Simulation summary

* Au₂O₃ (Fdd2, orthorhombic): MACE-MPA-0 (machine-learned potential) formation energy from the elements -0.18 eV/atom; vs experimental value: formation enthalpy = -3 kcal/mol
* Sn₃SiO₈ (P2/m, monoclinic): MACE-MPA-0 (machine-learned potential) formation energy from the elements -1.97 eV/atom
* Mg₃ZnS₃Se (Amm2, orthorhombic): GGA-PBE formation energy from the elements -1.23 eV/atom
* Al₂AsSb (R3m, rhombohedral): PET-OMat-S (machine-learned potential) formation energy from the elements -0.28 eV/atom
* thiospinel LiTi₂S₄: AM05 formation energy from the elements -1.47 eV/atom
* BiSbSeTe₂ (R3m, rhombohedral): PBE+D3 (remark: doubtful: it includes the strain energy of another functional's geometry) formation energy from the elements -0.21 eV/atom
* InGa2Al2N5 (Cm): optB88-vdW (remark: doubtful: it includes the strain energy of another functional's geometry) formation energy from the elements -0.88 eV/atom
* β-InSe: r2SCAN+D3(BJ) (remark: doubtful: it includes the strain energy of another functional's geometry) formation energy from the elements -0.66 eV/atom; vs experimental value: InSe (phase not stated): formation enthalpy = -28 kcal/mol (298 K)
* AlIn₂GaAs₂Sb₂ (Pmm2, orthorhombic): PET-MAD-S 1.6 (machine-learned potential) formation energy from the elements -0.31 eV/atom
* α-ZrSi (Pnma, orthorhombic): PET-OMAD-S (machine-learned potential) formation energy from the elements -1.03 eV/atom; vs experimental value: formation enthalpy = -35 kcal/mol (B27 orthorhombic)
* Pt₂SeTe₃ (Cm, monoclinic): MACE-MPA-0 (machine-learned potential) formation energy from the elements -0.42 eV/atom
* Ta4N4SeS3 (I4mm): PET-OMat-S (machine-learned potential) formation energy from the elements -0.84 eV/atom
* Hf₂ZrS₆ (C2/m, monoclinic): PET-OMAD-S+D3(BJ) (machine-learned potential) formation energy from the elements -1.71 eV/atom
* Cr₂Mo₂FeCoB₄ (P2/m, monoclinic): SCAN (remark: doubtful: it includes the strain energy of another functional's geometry) formation energy from the elements -0.37 eV/atom
* AlInSc₂O₆ (R3, rhombohedral): PW91 formation energy from the elements -3.05 eV/atom
* Al4BAs5 (Imm2): LDA (remark: doubtful: it includes the strain energy of another functional's geometry) formation energy from the elements -0.28 eV/atom
* TaW2MoS8 (Pmm2): r2SCAN+rVV10 (remark: doubtful: it includes the strain energy of another functional's geometry) formation energy from the elements -1.06 eV/atom
* Al₂PAs (Cm, monoclinic): GGA-PBEsol formation energy from the elements -0.50 eV/atom
* NbSnPtSe4S2, sheet: GGA-PBEsol formation energy from the elements -0.49 eV/atom
* In₂Ga₂SSe₃ (Cm, monoclinic): PBE+rVV10L (remark: doubtful: it includes the strain energy of another functional's geometry) formation energy from the elements -0.52 eV/atom
* zinc-blende AlP (F-43m): r2SCAN+D3(BJ) (remark: doubtful: it includes the strain energy of another functional's geometry) formation energy from the elements -0.73 eV/atom; vs experimental value: formation enthalpy = -39.8 kcal/mol (298 K)
* CoNiSi₄ (R3̄m, rhombohedral): GGA-PBE (remark: doubtful: it includes the strain energy of another functional's geometry) formation energy from the elements -0.44 eV/atom
* Sr₃Sn₂O₇ (Cmcm, orthorhombic): BLYP formation energy from the elements -2.47 eV/atom
* TiNbCu2 (P2/m): PW91 (remark: doubtful: it includes the strain energy of another functional's geometry) formation energy from the elements 0.03 eV/atom